[LDA] Ir₇Pt in Fm3̄m, neutral iridium antisite on the platinum site, 32-atom cell, Ir-rich growth conditions: defect formation energy = -0.17 eV
[r2SCAN] In₄Ga₄As₃Sb₅ in Pmm2, neutral vacant antimony site (site 5 of 5), 32-atom simulation cell, with respect to the elemental phases (remark: doubtful): defect formation energy = 2.49 eV
[PBEsol] ScInN₂ in P4mm, neutral vacant indium site (site 2 of 3), 48-atom simulation cell, with respect to the elemental phases (remark: doubtful): defect formation energy = 4.36 eV
[LDA] In₃Al₂N₅ in R3̄m, neutral vacant indium site (site 2 of 2), 40-atom simulation cell, with respect to the elemental phases (remark: doubtful: it includes the strain energy of another functional's geometry): defect formation energy = 4.20 eV
[HSE06] PtSTe in C2/m, neutral sulfur antisite on the tellurium site, 36-atom simulation cell, with respect to the elemental phases (remark: doubtful: it includes the strain energy of another functional's geometry): defect formation energy = 0.21 eV
[rev-vdW-DF2] Nb2Zn3Ga in R-3m, neutral Ga-on-Nb antisite, 24-atom cell, from the pure elements (remark: doubtful: it includes the strain energy of another functional's geometry): defect formation energy = 1.76 eV
[HSE06] ScTi₂Ga₄ in I4/mmm, neutral vacant gallium site, 28-atom simulation cell, with respect to the elemental phases (remark: doubtful: it includes the strain energy of another functional's geometry): defect formation energy = 2.39 eV
[r²SCAN+SOC] Zr₂RuZn₃ in R3̄m, neutral zirconium antisite on the zinc site, 24-atom simulation cell, with respect to the elemental phases: defect formation energy = 0.70 eV
[r2SCAN] MgCd₂Zn₄S₇ in Cm, neutral vacant sulfur site (site 1 of 7), 28-atom simulation cell, with respect to the elemental phases: defect formation energy = 4.23 eV
[HSE06] Lu₅Tl₃ in P6₃/mcm, neutral interstitial oxygen, 32-atom cell, Tl-rich growth conditions (remark: doubtful: it includes the strain energy of another functional's geometry): defect formation energy = -5.46 eV
[PBEsol] CaYRh₂ in P4/mmm, neutral vacant rhodium site, 32-atom simulation cell, with respect to the elemental phases: defect formation energy = 0.85 eV
[r²SCAN+D3(BJ)] Lu2ZnO4 in C2/m, neutral Lu interstitial, 28-atom cell, from the pure elements: defect formation energy = -1.23 eV